Crystal & Space group & Method & Result \\
\hline
Na$_3$Ca$_2$PaO$_6$ & C2/m, No. 12 & r²SCAN & mean Bader basin volume V$_{Bader}$ of Na 8.6 Å^3; mean Bader basin volume V$_{Bader}$ of Ca 11.7 Å^3; mean Bader basin volume V$_{Bader}$ of Pa 15.8 Å^3; mean Bader basin volume V$_{Bader}$ of O 17.1 Å^3 \\
RhPd$_2$Pt$_2$ & R$\bar{3}$m, No. 166 & r²SCAN & mean Bader basin volume V$_{Bader}$ of Rh 13.7 Å^3; mean Bader basin volume V$_{Bader}$ of Pd 14.7 Å^3; mean Bader basin volume V$_{Bader}$ of Pt 15.9 Å^3 \\